Computed values

| Formula | Case | Theory | Remark | ¹⁷O quadrupole coupling constant (C_Q) [MHz] |
|---|---|---|---|---|
| low-density amorphous structure of InGaZnO$_4$ at 5.53 grams per cubic centimetre | O atom (bonded to 1 In and 2 Ga; 3.30 Å from the defect) at interstitial H (charge +1; as a hydroxyl; nearest metals Zn at 2.4 Å, Zn at 2.4 Å, Zn at 2.4 Å, Ga at 2.4 Å and In at 2.7 Å) | HSE06 on r2SCAN geometries | such values missed their lab check; a learned potential made the glass | 5.58 |